## ilmenite-type ZnSnO3 (space group R-3)
DFT (PBEsol) results
volume: 11.5 Å³/atom